## USr3NaO6 in R-3c, #167
r2SCAN+U results
electron DOS effective mass: 4.2 mₑ
effective density of states at the conduction band edge at 300 K: 2.2e+20 cm⁻³
energy distance to the next-lowest conduction band with the same spin orientation: 0.00 eV
energy separation to the opposite-spin conduction band minimum: 0.21 eV
density of states effective mass of holes: 24 mₑ
effective density of states for holes at T = 300 K: 3e+21 cm⁻³